Formula, Space group, System, Functional, Remark, Result
"initially bare bixbyite Y2O3(111), after adsorbing 0.5 HF per nm²", -, 1.94 nm² cell, r2SCAN+rVV10, from a provisional projection, average F–Y ICOHP of added F bonded to 3 Y -2.06 eV; ICOBI_avg (F–Y) for added F with 3 F–Y bonds 0.23
the bcc Mo(110) / bcc W(110) junction, -, "the lowest in energy of 3 small samples, listed from the bottom up, strained by up to 0.3%, close-packed rows parallel, with about 25% of the atoms exchanged at random between the two interfacial planes", PBEsol + Landauer transport, "the same calculation in r2SCAN missed its lab check on sharp joins of pure metals; the mixing is imposed, and needn't be stable", "AR 0.254 fΩ m²; electron reflection coefficient R (mean), bottom Mo side incidence 32.0 %; mean electron reflection probability for incidence from the upper W 8.93 %; area-normalised Landauer conductance, G/A 0.8045 ×10¹⁵ S/m²"
gaseous IrI(CO)3, -, name: tricarbonyliodoiridium, ωB97X-D3(BJ), -, largest ∠C–Ir–I 180 °
aqueous oxidation of the Si-H bond of Si-H on the dimer of a nine-atom cage cut from Si(100) and capped with H (a cluster model of silicon) by H2O2, -, "3 further explicit waters, etchant at 1 mol/L, multistep oxidation", PBE0-D3(BJ)/SMD//B3LYP-D4, this method missed its lab check, "reactant-complex free energy at 25 °C, referenced to the free reactants 26.1 kJ mol⁻¹; G(TS1) − ΣG(isolated reactants) at 25 °C (Si–O bond formation and 2 H transfers) 104.0 kJ mol⁻¹; free energy ΔG of the reaction intermediate referenced to infinitely separated reactants (adduct, 25 °C) 99.0 kJ mol⁻¹; G(TS2) − G(separated reactants) at 25 °C (TS2: H–O formation, Si–H and O–O cleavage) 126.0 kJ mol⁻¹; ΔG(separated reactants → product complex) at 25 °C -383.4 kJ mol⁻¹"
an isolated pair of neutral H and Ge atoms, -, "lowest electronic state found, relative to the separate atoms", scalar-relativistic CCSD(T), not checked against measurements, interatomic potential at 0.6 Å 43.13 eV; interatomic potential at 0.7 Å 25.77 eV; interatomic potential at 0.8 Å 14.84 eV; interatomic potential at 0.9 Å 7.884 eV; interatomic potential at 1 Å 3.461 eV; interatomic potential at 1.1 Å 0.680 eV
K on Ru's site in amorphous Ru50Ta50, -, mean over sites, RPBE on r2SCAN geometries, not checked against measurements; a learned potential made the glass; only 2 sites gave a value, substitution energy with bulk K and bulk Ru as reference states 6.13 eV
monoclinic hafnium dioxide, -, "vacancy on the O sublattice, threefold O site, neutral, 1e20 defects/cm³, 300 K, relaxation-time approximation", r2SCAN + T-matrix and Boltzmann transport, this method missed its lab check; the host's anharmonic force constants fit less well than usual; a lower structure may have been missed; this charge state may not be the stable one, cut-off frequency below which phonon modes account for 50% of the lattice heat conduction 2.2 THz; mean free path below which phonons carry 50% of the heat 37 nm
amorphous TiO₂ with 4.1 OH per 100 Å² of surface, -, "reaction MoCp2H2 → MoH(C5H5)2* + H* (MoCp2H2 = bis(cyclopentadienyl)dihydridomolybdenum), 1.46 nm² cell", optB88-vdW//r2SCAN+rVV10, r2SCAN+rVV10 missed its lab check on barriers; one patch of a glass that a learned potential made, activation energy from the adsorbed state 1.89 eV; TS energy relative to separated reactants 0.38 eV
B + W system (two neutral atoms in free space), -, "lowest electronic state found, spin-unrestricted", scalar-relativistic CCSD(T), unlike r2SCAN's, net number of unpaired electrons at 1.6 Å 1; net number of unpaired electrons at 1.8 Å 1
non-crystalline InGaZnO₄ formed by cooling at 270 kelvin per picosecond, -, "O atom (of a hydroxyl; neighbours In at 2.15 Å (which has 5 O), In at 2.18 Å (6 O), In at 2.43 Å (7 O); H at 0.978 Å; 0.98 Å from the defect) at interstitial H (charge +1; as a hydroxyl; nearest metals In at 2.6 Å, In at 2.7 Å, In at 2.8 Å, Ga at 2.8 Å and Zn at 2.9 Å)", LAK ΔSCF on r2SCAN geometries, "a learned potential made the glass; includes a lasting rearrangement of the glass; without the cell's charged background, about 0.2 eV higher per unit of positive charge", O 1s core-level binding energy shift relative to the O average in the defect-free film 1.55 eV
MeNH2 adsorbed on bare Co(0001), -, "coverage 1.19 per nm², intact", r2SCAN+rVV10, -, "E_def,surf 0.13 eV; adsorbate distortion energy 0.02 eV; ΔE_int of the deformed adsorbate and slab -1.32 eV; nonlocal vdW term of the adsorption energy -0.26 eV"
"AlN(10-10), with one NH2 on each top Al and one H on each top N, after adsorbing 4.3 HCl per nm²", -, 0.93 nm² cell, rev-vdW-DF2//r2SCAN+rVV10, -, "modification-induced vacuum level shift, measured against the potential deep inside the slab 2.90 eV"
H-terminated 4H-SiC(0001) (one H per surface Si atom), -, "etch step (*C)3SiH + CF3(g) → (*C)3Si• + CHF3(g) (CF3• taking H), 0.98 nm² cell", HSE06-D3(BJ)//r2SCAN+rVV10 with a CCSD(T) cluster correction, not checked against measurements; on the hexagonally stacked one of this polytype's two terraces, adsorption energy of the pre-reaction complex (negative if exothermic) -0.14 eV; reaction energy ΔE_r (free reactants → free products) -0.71 eV; relative energy of the adsorbed product state (separated reactants = 0) -0.84 eV; energy required to desorb the volatile reaction product 0.13 eV
Cl-passivated Si(001)-(2×1), -, "reaction GeH4(g) + Cl* → H* + GeH3Cl(g) (exchange with a surface group; the two bonds swap partners) at a surface Ge atom next to Ge, 2.36 nm² cell", RPBE//r2SCAN+rVV10, not checked against measurements, "activation barrier relative to the adsorbed state 1.98 eV; transition state energy with respect to the isolated reactants 2.06 eV; reverse activation barrier measured from the adsorbed final state 1.19 eV; overall reaction barrier, maximum energy rise from any state to a subsequent state, including product desorption 2.06 eV"
HfSi2, Cmcm, "jump of one host Hf atom into a neighboring Hf vacancy, 3.58 Å jump with fractional vector 0, -0.21, -0.5", PBEsol + a wind-force scattering model, the same calculation in r2SCAN missed its lab check; another atom leaves its site on the way; its sign is often wrong in transition metals, "electromigration wind-force coefficient K, Z*_wind × ρ, with j parallel to the jump vector (negative = force in the direction of electron flow) 59 μΩ cm"
otherwise H-covered Si(001)-2×1, -, "reaction AlCl3(g) → AlCl2* + Cl* (dissociative adsorption) at the two atoms of one dimer (bare Si and bare Si), 2.36 nm² cell", HSE06-D3(BJ)//r2SCAN+rVV10, r2SCAN+rVV10 missed its lab check on barriers; the saddle may be that of another motion, energy barrier relative to the adsorbed reactants 0.17 eV; E_TS relative to the separated reactants -2.33 eV; barrier ΔE‡ to the back reaction 0.02 eV
formation of the NbO(OH)⁺/O⁻ ion pair in electron collisions with free NbO₂(OH) molecules, -, -, CCSD(T)//ωB97X-D3(BJ), not checked against measurements; some of this molecule's thresholds have a large triples correction, thermochemical reaction threshold ΔE(0 K) 12.76 eV
Ir(111) (clean surface), -, "I atom (in I2Ti; bonded to Ti, and to Ir of the surface; one of 2 alike) of reacted TiI4 (split into I2Ti (on Ir) and 2 × I (on Ir)), coverage 0.98 per nm²", r2SCAN+rVV10, other products may be lower, I–Ti bond length 2.71 Å; I–Ir(surf) bond length 2.79 Å; Δz above the uppermost heavy atom of the adsorbate-free surface 2.9 Å
dissociation of RuCl₂Br₂⁻ into RuCl₂Br and Br⁻ in the gas phase, -, -, ωB97M-V//ωB97X-D3(BJ), not checked against measurements, dissociation energy D_0 2.72 eV
"initially bare MgO(100), after replacing 11.4 O per nm² by 2 F each", -, "reaction O(surface) + F2(g) → 2 F(surface) + 1/2 O2(g), 1.41 nm² cell", RPBE//r2SCAN+rVV10, "not checked against measurements; a rebuilt layer, which a real surface needn't reach; the slab may be too thin", average reaction energy from zero to this coverage -4.92 eV
"Ca and Hf co-doped wurtzite Al₀.₇₅Sc₀.₂₅N (4.17% and 4.17% of cation sites, respectively)", -, "stress-free, one quasi-random Al32Sc12Hf2Ca2N48 cell", DFT-HSE06, this method missed its lab check, calculated energy band gap (counting any defect levels) 4.28 eV
H₂ adsorbate on the Ru(101̄5) slab with a pre-existing adlayer of 2.4 Cp rings/nm², -, 1.69 nm² cell, rev-vdW-DF2, the search may have missed a lower arrangement of the layer, sum of net atomic Bader charges over the adsorbate -0.11 e; adsorbate-induced work function change 0.04 eV; highest harmonic vibrational frequency of the adsorbate 2148 cm-1
an isolated pair of neutral B and Sn atoms, -, "lowest electronic state found, spin-unrestricted", scalar-relativistic r2SCAN, -, ⟨S²⟩ at 1.5 Å 0.76; ⟨S²⟩ at 1.6 Å 0.78; ⟨S²⟩ at 1.8 Å 3.75; ⟨S²⟩ at 2 Å 3.75
the gas-phase ligand exchange Ir(CH2CHCH2)(CO)3 + AlCl3 → IrCl(CO)3 + Al(CH2CHCH2)Cl2, -, -, collision-limit rate theory on ωB97M-V//ωB97X-D3(BJ), "not checked against measurements; no saddle was found, and the real rate may be far lower; one step's saddle wasn't found in DFT", log10 of an upper limit on the rate constant (cm³ molecule⁻¹ s⁻¹) at 100 °C in the high-pressure limit -18.7; log10 of an upper limit on the rate constant (cm³ molecule⁻¹ s⁻¹) at 200 °C in the high-pressure limit -16.4; log10 of an upper limit on the rate constant (cm³ molecule⁻¹ s⁻¹) at 300 °C in the high-pressure limit -14.9; log10 of an upper limit on the rate constant (cm³ molecule⁻¹ s⁻¹) at 400 °C in the high-pressure limit -13.8
"N_Al in NiAl(110) (Al/Ni-terminated, site depth 4.2 Å)", -, N relaxes off the site, BEEF-vdW on rescaled rev-vdW-DF2 geometries, the same calculation in rev-vdW-DF2 missed its lab check on pure metals, formation energy of substitutional N at the Al site relative to NH₃(g) − 3/2 H₂(g) and Al(s) 4.44 eV
gaseous NiCl, -, name: nickel monochloride, ωB97X-D3(BJ), -, Ni Hirshfeld charge 0.33 e; Cl Hirshfeld charge -0.33 e; Hirshfeld spin population on the Ni atom 0.96; Hirshfeld spin population on the Cl atom 0.04
CH3 adsorbed on Si-terminated CoSi2(111) precovered with 16.1 Si per nm², -, 1.12 nm² cell, r2SCAN+rVV10//rev-vdW-DF2, the same calculation in rev-vdW-DF2 missed its lab check on clean surfaces, adsorption energy E_ads (negative = bound) -2.76 eV; ΔΔE_ads vs. clean surface (positive = weaker binding) -0.43 eV
monolayer h-BN, -, "etch step F2(g) → F (near the surface, with no covalent bond to it) + F (on 1 B) (F2 breaking its F-F bond), 1.35 nm² cell", HSE06-D3(BJ)//r2SCAN+rVV10, -, "calculated E_gap (thin slab, incl. surface states, before reaction) 6.08 eV; slab valence band maximum (VBM) including surface states, relative to vacuum, before reaction -7.01 eV; lowest unoccupied orbital energy of the initial slab on the absolute vacuum scale -0.93 eV; calculated thin-slab energy gap at the reaction saddle point, taking surface states into account 1.78 eV"
"HfO₂ (Pbcn, SG 60) with silicon at 6.25% of cation sites", -, "stress-free, one quasi-random Hf30Si2O64 cell", r2SCAN+rVV10, not checked against measurements, energy above the polar orthorhombic phase (Pca2_1) 24.0 meV per formula unit
rock salt titanium monocarbide, Fm3̄m, -, optB88-vdW//rev-vdW-DF2, not checked against measurements, "ΔG_f(200 °C), harmonic approximation -0.933 eV per atom; ΔG_f(300 °C), harmonic approximation -0.929 eV per atom; ΔG_f(400 °C), harmonic approximation -0.924 eV per atom"
H-covered GaN(0001), -, "reaction H* + H* → H2(g) (recombinative desorption) at two neighbouring top atoms (Ga-H and Ga-H), H on three top atoms in four, 1.05 nm² cell", r2SCAN+rVV10, -, "transition-state interatomic distance of the H–H bond made in the reaction 0.78 Å; TS bond length of the shorter of the two Ga–H bonds that are cleaved 2.40 Å; R(Ga-H) in the transition-state geometry, longer of the two bonds broken 2.41 Å; lower bound on the imaginary frequency of the transition state 400 cm-1"
sphalerite-structure Al₀.₆₇Sc₀.₃₃N:Gd (2.08 at.% of cations), -, "stress-free, one quasi-random Al31Sc16GdN48 cell", DFT-PBEsol, not checked against measurements, a lattice parameter 4.551 Å